DFT results

hybrid DFT (HSE06) gives Ti$_{4}$MnPd$_{3}$ [P4/mmm] a bulk modulus B$_{0}$ of 170 GPa.